Calculated properties

crystal	symmetry	case	method	remark	result
HgMgSi2P4	I-4	As_Si, site 2d at 0 0.5 0.75	r2SCAN with HSE06 band edges	-	number of singly occupied orbitals in the +1 charge state 0.00; number of singly occupied orbitals in the 0 charge state 1; number of singly occupied orbitals in the -1 charge state 0.00
CoP2 (cobalt diphosphide)	P21/c	V_Co	r2SCAN with HSE06 band edges	further charges may be stable	number of singly occupied orbitals in the +1 charge state 0.00; number of singly occupied orbitals in the 0 charge state 1
Rh2O3(II)-type gallium sesquioxide	-	Cr_Ga	r2SCAN with HSE06 band edges	-	number of singly occupied orbitals in the +3 charge state 0.00; number of singly occupied orbitals in the +2 charge state 1; number of singly occupied orbitals in the +1 charge state 2; number of singly occupied orbitals in the 0 charge state 3
MoWSe2S2	P-6m2	V_S	r2SCAN+rVV10 with HSE06 band edges	further charges may be stable	number of singly occupied orbitals in the 0 charge state 0.00; number of singly occupied orbitals in the -1 charge state 1
Rh2HgSe4	Fd-3m	Rh_Hg	r2SCAN with HSE06 band edges	-	number of singly occupied orbitals in the +2 charge state 1
ordered Ga0.25Al0.75As	P-43m	As_Al	r2SCAN with HSE06 band edges	-	number of singly occupied orbitals in the +2 charge state 0.00; number of singly occupied orbitals in the +1 charge state 1; number of singly occupied orbitals in the 0 charge state 0.00
CdP2 (cadmium diphosphide)	Pna21	Si_P, site 4a at 0.12 0.44 0.35	r2SCAN with HSE06 band edges	-	number of singly occupied orbitals in the +1 charge state 0.00; number of singly occupied orbitals in the 0 charge state 1; number of singly occupied orbitals in the -1 charge state 0.00
Co5Ta4As5	I-4	Ge_As, site 8g at 0.09 0.21 0.75	r2SCAN with HSE06 band edges	-	number of singly occupied orbitals in the +1 charge state 2; number of singly occupied orbitals in the 0 charge state 1; number of singly occupied orbitals in the -1 charge state 0.00